DFT results

- LaAgTe2 (P21/c): r2SCAN V/N 30.5 Å^3/atom
- ordered Ge0.125Si0.875 (P-43m): MPB, on r2SCAN with the gap of HSE06 (remark: the shortest wavelength that was tried) shortest anomalous-dispersion wavelength λ_min of a waveguide 1433 nm
- orthorhombic Bi5O7I: r2SCAN net spin moment 0.00 μB/atom
- Li2CdGeO4 (Pmn2_1): DD-r2SCANH with spin-orbit coupling computed band gap 5.73 eV
- Sr2LaSbO6 (P21/c), wavelength: 193, thickness: 1000, diameter: 30, bias: 2, gap: HSE06, bands: hse06: a photodiode's simulation (drift-diffusion, with HSE06's gap and carriers and r2SCAN's spectrum) photodiode 3 dB bandwidth 7.11 GHz, photodiode quantum efficiency (QE) at 193 nm 100 %, efficiency-bandwidth product 7.11 GHz, J_sat 2167.3 A/cm²
- Na2Ti6O13 (C2/m): an optimally tuned hybrid computed band gap 5.12 eV; vs experimental value: band gap = 3.5 eV (powder)
- Mg3MnTe4 (P-4m2): PBEsol+U, on the structure from r2SCAN high-frequency dielectric constant 5.84
- Ti3Bi2 (P4/nmm): r2SCAN maximum local magnetic moment 1.01 Bohr magnetons, J_s 0.00 T, magnitude of the spin polarisation P at the Fermi energy 0.00 %, energy advantage of parallel spin alignment over the best alternative arrangement -27 meV per magnetic atom
- NiTeO3 (001) (Pnma): r2SCAN surface energy 0.44 J/m^2
- BaLa2O4 (Fd-3m): AMSET without the carriers' screening of phonons (r2SCAN's bands fitted to HSE06's, with spin-orbit coupling) ratio of POP to total scattering rate for electrons in the pristine crystal at T = 900 K 100 %, n-type power factor anisotropy at 900 K (AMSET, best-axis peak over worst-axis value at the same doping) 1.0, n-type PF_max at 900 K (AMSET, best axis) 4.4 μW/(cm K²), electrical conductivity at an electron concentration of 10¹⁹ cm⁻³ and 900 K (AMSET) 7 S/cm, μ_e (n = 10¹⁹ cm⁻³, 900 K, AMSET) 4 cm²/(V s)
- MnPd4Au3 (I4/mmm): Meep, on r2SCAN WGP extinction ratio at 193 nm 13.4 dB, optical transmission through the wire-grid polarizer (WGP) at 193 nm 24 %
- Li3Ni5O10 (P1): r2SCAN+U phonon mean free path at 50% cumulative lattice thermal conductivity at 300 K (BTE, r2SCAN+U) 27.0 nm, 4ph share of the scattering rate of heat-carrying phonons (r2SCAN+U, 300 K) 5.79 %